Formula	System	Theory	Remark	Isotropic ²⁹Si hyperfine coupling a [MHz]	Axial ²⁹Si hyperfine coupling b (A∥ = a + 2b) [MHz]
Si	substitutional Tl impurity (TlSi), charge 0, spin 1/2, about C3v symmetry, nucleus: Si with 4 Si at 2.35 to 2.36 Å, 3.71 Å from the atom with the most spin, mean of 3 alike	DD-PBE0 on HSE06 geometries	probably depends on the cell's size; the isotropic part lacks core polarization	-7.26	-4.20